Computed values

aqueous cleavage of the Sn-O bond of Sn(OH)3-OGa(OH)2(H2O) (a cluster model of an oxide of In, Ga, Zn or Sn, such as IGZO or ITO) by water, model with 3 extra explicit waters, bond hydrolysis in pure water by r²SCAN-D4/SMD//B3LYP-D4 (remark: this method missed its lab check; the change with temperature is unreliable; the metal has fewer neighbors than in many solids, so may react far more easily than its film; the metal may hold too few waters; ωB97M-V's barriers on metals are below measured ones; forms with a further bridge, which can be much lower, were left out) -> log10 of the Eyring rate constant per bond (s⁻¹) in pure water at 80 °C 4.9, log10 of the Eyring rate constant per bond (s⁻¹) in pure water at 160 °C 6.3
aqueous cleavage of the Si-As bond of SiH2(OH)-AsH2 (a cluster model of arsenic-doped silicon) by water (helped by NH3), plus 3 explicit H2O, etchant conc. 1 M, proceeding associatively by ωB97M-V/C-PCM//B3LYP-D4 (remark: this method missed its lab check; the change with temperature is unreliable) -> log₁₀(k_TST/s⁻¹) per bond (80 °C, [etchant] = 1 M) 3.3
SiF₂NH(SiH₂NH)₃ ring (cluster model of silicon nitride) + F⁻ in water, cleavage of the Si-N bond of SiF₂-NH, plus 3 explicit H2O, etchant conc. 1 M, proceeding associatively by r²SCAN-D4/SMD//B3LYP-D4 (remark: this method missed its lab check; the change with temperature is unreliable; ωB97M-V's Si-N barriers are far below those from measured etch rates) -> log₁₀(k_TST/s⁻¹) per bond (80 °C, [etchant] = 1 M) 3.5
the aqueous cleavage of the Hf-O bond of Hf(OH)3-OHf(OH)3 (a cluster model of HfO2) by water, 4 further explicit waters, in pure water, hydrolysis by ωB97M-V/C-PCM//B3LYP-D4 (remark: this method missed its lab check; the change with temperature is unreliable; the metal has fewer neighbors than in many solids, so may react far more easily than its film; the metal may hold too few waters; ωB97M-V's barriers on metals are below measured ones; forms with a further bridge, which can be much lower, were left out) -> log10 of the Eyring rate constant per bond (s⁻¹) in pure water at 80 °C 4.0, log10 of the Eyring rate constant per bond (s⁻¹) in pure water at 160 °C 5.6
attack of HF(aq) that breaks the Si–N bond of SiF₃-N(SiH₃)₂ (a cluster representing silicon nitride), +1 explicit H2O, [etchant] = 1 M, associative route by LC-ωPBE-D3(BJ)/SMD//B3LYP-D4 (remark: this method missed its lab check; the change with temperature is unreliable; ωB97M-V's Si-N barriers are far below those from measured etch rates) -> log₁₀(k_TST/s⁻¹) per bond (80 °C, [etchant] = 1 M) 2.1
the aqueous oxidation of the Si-Si bond of SiH2-Si on an edge of a ten-atom cage cut from silicon and capped with H, as on a (100) face (a cluster model of silicon) by H2O2 with NH3, 3 further explicit waters, etchant at 1 mol/L, its parts already together, multistep oxidation by LC-ωPBE-D3(BJ)/SMD//B3LYP-D4 (remark: this method missed its lab check; the change with temperature is unreliable) -> log₁₀(k_TST/s⁻¹) per bond (80 °C, [preassociated etchant] = 1 M) -5.0
aqueous-phase scission of the silicon–germanium bond in Si(GeH₃)(OH)F-GeH₃ (a molecular model for SiGe) by the OH⁻ ion, plus 3 explicit H2O, etchant conc. 1 M, proceeding associatively by PBE0-D3(BJ)/SMD//B3LYP-D4 (remark: this method missed its lab check; the change with temperature is unreliable; ωB97M-V's barriers for Ge and SiGe are far above those from measured etch rates) -> log₁₀(k_TST/s⁻¹) per bond (80 °C, [etchant] = 1 M) 6.3